{"compound": "the aqueous equilibrium [GeCl5(H2O)]⁻ + Cl⁻ ⇌ [GeCl6]²⁻ + H2O", "method": "ωB97M-V/SMD//B3LYP-D4 with 12 explicit outer waters", "remark": "this method missed its lab check; the method's mean absolute error on like measurements is 1.8 log units", "log10 of the binding constant at 25 °C": -6.0, "standard Gibbs energy of reaction at 25 °C [kJ/mol]": 34.4}
{"compound": "anation of [Cr(H₂O)₆]³⁺ by HO₂⁻ in aqueous medium to yield [Cr(HO₂)(H₂O)₅]²⁺ and H₂O", "system": "ligand, in any protonation state: peroxide", "method": "r²SCAN-D4/SMD//B3LYP-D4 with no outer waters", "remark": "the same calculation in ωB97M-V/SMD missed its lab check; the method's mean absolute error on like measurements is 8.8 log units", "log10 of the binding constant at 25 °C": 25.6}
{"compound": "the aqueous equilibrium [Cr(H2O)6]³⁺ + C2H4NO2⁻ ⇌ [Cr(C2H4NO2)(H2O)4]²⁺ + 2 H2O", "system": "ligand, in any protonation state: glycinate", "method": "LC-ωPBE-D3(BJ)/SMD//B3LYP-D4 with no outer waters", "remark": "the same calculation in ωB97M-V/SMD missed its lab check; the method's mean absolute error on like measurements is 8.8 log units", "log10 of the binding constant at 25 °C": 24.8}
{"compound": "complex formation step [CrF₅(H₂O)]²⁻ + F⁻ ⇄ [CrF₆]³⁻ + H₂O in aqueous medium", "method": "ωB97M-V/SMD//B3LYP-D4 with 12 explicit outer waters", "remark": "this method missed its lab check; the method's mean absolute error on like measurements is 1.8 log units", "log10 of the binding constant at 25 °C": -1.7, "standard Gibbs energy of reaction at 25 °C [kJ/mol]": 9.5}
{"compound": "[Cd(H₂O)₇]²⁺ + C₂H₇NO = [Cd(C₂H₇NO)(H₂O)₄]²⁺ + 3 H₂O (aqueous)", "system": "ligand, in any protonation state: ethanolamine", "method": "r²SCAN-D4/SMD//B3LYP-D4 with 12 explicit outer waters", "remark": "the same calculation in ωB97M-V/SMD missed its lab check; the method's mean absolute error on like measurements is 1.9 log units", "log10 of the binding constant at 25 °C": 4.8}
{"compound": "[Cu(NH₃)₂(H₂O)₄]²⁺ + NH₃ = [Cu(NH₃)₃(H₂O)₂]²⁺ + 2 H₂O (aqueous)", "method": "PBE0-D3(BJ)/SMD//B3LYP-D4 with 12 explicit outer waters", "remark": "the same calculation in ωB97M-V/SMD missed its lab check; the method's mean absolute error on like measurements is 2.2 log units", "log10 of the binding constant at 25 °C": 6.4}
{"compound": "displacement of 2 H₂O from [Co(H₂O)₆]²⁺(aq) by C₆H₄O₂²⁻(aq) to form [Co(C₆H₄O₂)(H₂O)₄](aq)", "system": "ligand, in any protonation state: catecholate", "method": "LC-ωPBE-D3(BJ)/SMD//B3LYP-D4 with no outer waters", "remark": "the same calculation in ωB97M-V/SMD missed its lab check; the method's mean absolute error on like measurements is 8.8 log units", "log10 of the binding constant at 25 °C": 24.8}
{"compound": "aqueous equilibrium [VOF4]²⁻ + F⁻ ⇌ [VOF5]³⁻", "method": "PBE0-D3(BJ)/SMD//B3LYP-D4 with no outer waters", "remark": "the same calculation in ωB97M-V/SMD missed its lab check; the method's mean absolute error on like measurements is 8.8 log units", "log10 of the binding constant at 25 °C": -2.5}
{"compound": "the aqueous equilibrium [Fe(H3SiO4)(H2O)5]²⁺ + H3SiO4⁻ ⇌ [Fe(H3SiO4)2(H2O)4]⁺ + H2O", "system": "ligand, in any protonation state: silicate", "method": "r²SCAN-D4/SMD//B3LYP-D4 with no outer waters", "remark": "the same calculation in ωB97M-V/SMD missed its lab check; the method's mean absolute error on like measurements is 8.8 log units", "log10 of the binding constant at 25 °C": 18.2}
{"compound": "Cl⁻ coordination to aqueous [CrCl₄(H₂O)₂]⁻ that releases H₂O and forms [CrCl₅(H₂O)]²⁻", "method": "ωB97M-V/SMD//B3LYP-D4 with no outer waters", "remark": "this method missed its lab check; the method's mean absolute error on like measurements is 8.1 log units", "log10 of the binding constant at 25 °C": 0.3, "standard Gibbs energy of reaction at 25 °C [kJ/mol]": -1.8}
{"compound": "inner-sphere complex formation in water ([Fe(H₂O)₆]³⁺ + I⁻ ⇌ [FeI(H₂O)₅]²⁺ + H₂O)", "method": "ωB97M-V/C-PCM//B3LYP-D4 with no outer waters", "remark": "the same calculation in ωB97M-V/SMD missed its lab check", "log10 of the binding constant at 25 °C": 9.5}
{"compound": "displacement of 2 H₂O from [Ni(H₂O)₆]²⁺(aq) by C₆H₄O₂²⁻(aq) to form [Ni(C₆H₄O₂)(H₂O)₄](aq)", "system": "ligand, in any protonation state: catecholate", "method": "ωB97M-V/SMD//B3LYP-D4 with no outer waters", "remark": "this method missed its lab check; the method's mean absolute error on like measurements is 8.1 log units; a structure keeps a stray imaginary mode", "log10 of the binding constant at 25 °C": 25.6, "standard Gibbs energy of reaction at 25 °C [kJ/mol]": -146.3}
{"compound": "[Cu(C₂H₃N₃)(H₂O)₅]²⁺ + C₂H₃N₃ = [Cu(C₂H₃N₃)₂(H₂O)₃]²⁺ + 2 H₂O (aqueous)", "system": "ligand, in any protonation state: 1,2,4-triazole", "method": "LC-ωPBE-D3(BJ)/SMD//B3LYP-D4 with no outer waters", "remark": "the same calculation in ωB97M-V/SMD missed its lab check; the method's mean absolute error on like measurements is 8.8 log units", "log10 of the binding constant at 25 °C": 4.7}
{"compound": "the aqueous equilibrium [Fe(C2H3N3)(H2O)5]³⁺ + C2H3N3 ⇌ [Fe(C2H3N3)2(H2O)4]³⁺ + H2O", "system": "ligand, in any protonation state: 1,2,4-triazole", "method": "ωB97M-V/SMD//B3LYP-D4 with 12 explicit outer waters", "remark": "this method missed its lab check; the method's mean absolute error on like measurements is 1.8 log units", "log10 of the binding constant at 25 °C": -0.4, "standard Gibbs energy of reaction at 25 °C [kJ/mol]": 2.2}
{"compound": "the aqueous equilibrium [AuCl2]⁻ + Cl⁻ ⇌ [AuCl3]²⁻", "method": "LC-ωPBE-D3(BJ)/SMD//B3LYP-D4 with no outer waters", "remark": "the same calculation in ωB97M-V/SMD missed its lab check; the method's mean absolute error on like measurements is 8.8 log units", "log10 of the binding constant at 25 °C": -10.7}
{"compound": "[Cd(H₂O)₇]²⁺ + C₃H₃N₂⁻ = [Cd(C₃H₃N₂)(H₂O)₅]⁺ + 2 H₂O (aqueous)", "system": "ligand, in any protonation state: pyrazole", "method": "r²SCAN-D4/SMD//B3LYP-D4 with no outer waters", "remark": "the same calculation in ωB97M-V/SMD missed its lab check; the method's mean absolute error on like measurements is 8.8 log units", "log10 of the binding constant at 25 °C": 13.0}
{"compound": "displacement of 2 H₂O from [Ba(H₂O)₉]²⁺(aq) by C₄H₄O₆²⁻(aq) to form [Ba(C₄H₄O₆)(H₂O)₇](aq)", "system": "ligand, in any protonation state: L-tartrate", "method": "PBE0-D3(BJ)/SMD//B3LYP-D4 with no outer waters", "remark": "the same calculation in ωB97M-V/SMD missed its lab check; the method's mean absolute error on like measurements is 8.8 log units", "log10 of the binding constant at 25 °C": 2.3}
{"compound": "[Ni(H₂O)₆]²⁺ + C₆H₈N₃O₂⁻ = [Ni(C₆H₈N₃O₂)(H₂O)₃]⁺ + 3 H₂O (aqueous)", "system": "ligand, in any protonation state: L-histidinate", "method": "ωB97M-V/SMD//B3LYP-D4 with no outer waters", "remark": "this method missed its lab check; the method's mean absolute error on like measurements is 8.1 log units", "log10 of the binding constant at 25 °C": 22.1, "standard Gibbs energy of reaction at 25 °C [kJ/mol]": -126.1}
{"compound": "reaction [In(H₂O)₆]³⁺ + SO₄²⁻ ⇌ [In(SO₄)(H₂O)₅]⁺ + H₂O in aqueous solution", "system": "ligand, in any protonation state: sulfate", "method": "ωB97M-V/SMD//B3LYP-D4 with no outer waters", "remark": "this method missed its lab check; the method's mean absolute error on like measurements is 8.1 log units", "log10 of the binding constant at 25 °C": 15.5, "standard Gibbs energy of reaction at 25 °C [kJ/mol]": -88.5}
{"compound": "the aqueous equilibrium [Co(C3H4N2)(H2O)5]²⁺ + C3H4N2 ⇌ [Co(C3H4N2)2(H2O)4]²⁺ + H2O", "system": "ligand, in any protonation state: pyrazole", "method": "ωB97M-V/C-PCM//B3LYP-D4 with no outer waters", "remark": "the same calculation in ωB97M-V/SMD missed its lab check", "log10 of the binding constant at 25 °C": 3.2}
{"compound": "reaction [PbCl(H₂O)₃]⁺ + Cl⁻ ⇌ [PbCl₂(H₂O)] + 2 H₂O in aqueous solution", "method": "LC-ωPBE-D3(BJ)/SMD//B3LYP-D4 with no outer waters", "remark": "the same calculation in ωB97M-V/SMD missed its lab check; the method's mean absolute error on like measurements is 8.8 log units", "log10 of the binding constant at 25 °C": 9.4}
{"compound": "the aqueous equilibrium [CoF3(H2O)3] + F⁻ ⇌ [CoF4(H2O)2]⁻ + H2O", "method": "PBE0-D3(BJ)/SMD//B3LYP-D4 with no outer waters", "remark": "the same calculation in ωB97M-V/SMD missed its lab check; the method's mean absolute error on like measurements is 8.8 log units", "log10 of the binding constant at 25 °C": 12.5}
{"compound": "reaction [Mg(H₂O)₆]²⁺ + HO₂⁻ ⇌ [Mg(HO₂)(H₂O)₅]⁺ + H₂O in aqueous solution", "system": "ligand, in any protonation state: peroxide", "method": "ωB97M-V/C-PCM//B3LYP-D4 with no outer waters", "remark": "the same calculation in ωB97M-V/SMD missed its lab check", "log10 of the binding constant at 25 °C": 13.5}
{"compound": "[Zn(C₂H₈N₂)(H₂O)₄]²⁺ + C₂H₈N₂ = [Zn(C₂H₈N₂)₂(H₂O)₂]²⁺ + 2 H₂O (aqueous)", "system": "ligand, in any protonation state: ethylenediamine", "method": "ωB97M-V/SMD//B3LYP-D4 with no outer waters", "remark": "this method missed its lab check; the method's mean absolute error on like measurements is 8.1 log units", "log10 of the binding constant at 25 °C": 9.8, "standard Gibbs energy of reaction at 25 °C [kJ/mol]": -56.1}